Simulation summary

polar orthorhombic ZrO2 (space group 29) with cation-site Eu at 6.25% and compensating O vacancies on 1.56% of the O sublattice (zero stress, single Zr30Eu2O63 SQS, homogeneous polarization switching via the tetragonal phase) was studied in LDA (remark: not checked against measurements), where its ΔEsw (switching barrier) equals 27.5 meV per formula unit, its ΔE between final and initial polarization states, E_final − E_initial, with dopants kept on their original sites equals 17.0 meV per formula unit and its spontaneous polarisation along c, taken as half the switched charge equals 49.2 μC/cm².
Within r2SCAN, w-AlN:Y with Y at 33.3% of cation sites (film orientation (0001), biaxial strain +1%, one Al32Y16N48 SQS, switching path: uniform, via layered hexagonal) (remark: not checked against measurements) is found to have a ΔEsw (switching barrier) of 284.7 meV per formula unit and a ΔE between final and initial polarization states, E_final − E_initial, with dopants kept on their original sites of 0.9 meV per formula unit.